First-principles data

Calculations on the etch step (*Si)GeI3 → *SiI + GeI2(g) (GeI2 leaving) on (111)-oriented silicon in which every top surface atom carries one H atom (lateral cell size: 1.15 nm²) with HSE06-D3(BJ)//r2SCAN+rVV10 (remark: its k-points omit Γ, so the gap may be too wide) yield a theoretical gap of the thin slab with its surface states (before the step) of 1.84 eV, a highest occupied level of the slab (before the step, relative to vacuum) of -5.81 eV, a lowest unoccupied level of the slab (before the step, relative to vacuum) of -3.97 eV, a theoretical gap of the thin slab with its surface states (at the transition state) of 1.37 eV, a theoretical gap of the thin slab with its surface states (after the step, with any gaseous product gone) of 1.85 eV and a highest occupied level of the slab (after the step, with any gaseous product gone, relative to vacuum) of -5.48 eV.

Calculations on the etch step (*O)3SiF + FNO(g) → (*O)2SiF2 + *ONO (FNO breaking the Si-O back bond) on amorphous SiO₂ surface bearing 4.1 OH per square nanometer (Si site with initial bond lengths Si-F 1.58 Å and Si-O 1.60, 1.61, 1.63 Å, breaking the 1.60 Å bond, 1.45 nm² cell) with HSE06-D3(BJ)//r2SCAN+rVV10 (remark: one patch of a glass that a learned potential made; one site of one small amorphous model; the reference surface relaxed to a lower form; the surface is metastable, as it has a lower form) yield a theoretical gap of the thin slab with its surface states (before the step) of 7.35 eV, a highest occupied level of the slab (before the step, relative to vacuum) of -9.27 eV, a lowest unoccupied level of the slab (before the step, relative to vacuum) of -1.92 eV and a theoretical gap of the thin slab with its surface states (with the products adsorbed) of 4.84 eV.

With HSE06-D3(BJ)//r2SCAN+rVV10, we obtain for the etch step (*N)2(*NH)SiF + HF(g) + H2O(g) → (*N)(*NH)SiF2 + *NH + H2O(g) (HF breaking the Si-N back bond (to *N), with H2O as the proton's relay) on a-Si₃N₄ with 4.3 NH₂/nm² and 4.3 NH/nm² (Si site with initial bond lengths Si-F 1.61 Å and Si-N 1.70, 1.78, 1.82 Å, breaking the 1.78 Å bond, 1.16 nm² cell) (remark: one patch of a glass that a learned potential made; one site of one small amorphous model; the surface is metastable, as it has a lower form) a theoretical gap of the thin slab with its surface states (before the step) of 4.58 eV, a highest occupied level of the slab (before the step, relative to vacuum) of -5.38 eV and a lowest unoccupied level of the slab (before the step, relative to vacuum) of -0.80 eV.

Calculations on the etch step PF3(g) → F (on 1 Ge) + PF2 (on 1 Ge) (PF3 breaking its P-F bond) on adsorbate-free Ge(100)-p(2×2) with tilted Ge–Ge dimers (lateral cell size: 1.28 nm²) with HSE06-D3(BJ)//r2SCAN+rVV10 (remark: its k-points omit Γ, so the gap may be too wide) yield a theoretical gap of the thin slab with its surface states (before the step) of 0.75 eV, a highest occupied level of the slab (before the step, relative to vacuum) of -5.08 eV, a lowest unoccupied level of the slab (before the step, relative to vacuum) of -4.33 eV, a theoretical gap of the thin slab with its surface states (at the transition state) of 0.83 eV and a theoretical gap of the thin slab with its surface states (with the products adsorbed) of 0.79 eV.